Within r2SCAN+rVV10 with HSE06 band edges, orthorhombic Sr3P4(010) with a trigonal Sb2Te(0001) overlayer (remark: this method failed a lab check: a barrier's change between two metals on one substrate) is found to have a Schottky barrier height for electrons of 0.82 eV and a Schottky barrier height for holes of 0.68 eV. Within r2SCAN with HSE06 band edges, PdGe on β-Ga2O3(100) (remark: this method failed its lab check) is found to have a Schottky barrier height for electrons of 0.38 eV and a Schottky barrier height for holes of 3.81 eV. Within r2SCAN+rVV10 with HSE06 band edges, cubic KNiF3(110) with a monoclinic HfTe3(001) overlayer (remark: this method failed a lab check: a barrier's change between two metals on one substrate) is found to have a Schottky barrier height for electrons of 2.18 eV and a Schottky barrier height for holes of 4.06 eV. Within r2SCAN with HSE06 band edges, Ni2In on AlGaN2(10-10) (remark: this method failed its lab check) is found to have a Schottky barrier height for electrons of 2.22 eV and a Schottky barrier height for holes of 1.97 eV. monoclinic AlGa3N4(010) [wurtzite (11-20)] with a B32 LiGa(111) overlayer was studied in r2SCAN+rVV10 with HSE06 band edges (remark: this method failed a lab check: a barrier's change between two metals on one substrate), where its Schottky barrier height for electrons equals 1.82 eV and its Schottky barrier height for holes equals 1.91 eV. rhombohedral ZrCl2(0001) with a rhombohedral SrSn2As2(0001) overlayer was studied in r2SCAN+rVV10 with HSE06 band edges (remark: this method failed a lab check: a barrier's change between two metals on one substrate), where its Schottky barrier height for electrons equals 0.75 eV and its Schottky barrier height for holes equals 0.62 eV. MgGa2 on Si(110) was studied in r2SCAN with HSE06 band edges (remark: this method failed its lab check), where its Schottky barrier height for electrons equals 0.69 eV and its Schottky barrier height for holes equals 0.42 eV. monolayer Sb2Te3 on TaC(100) was studied in r2SCAN+rVV10 with HSE06 band edges (remark: this method failed a lab check: a barrier's change between two contacts, against spectra), where its Schottky barrier height for electrons equals -0.362 eV and its Schottky barrier height for holes equals 1.096 eV.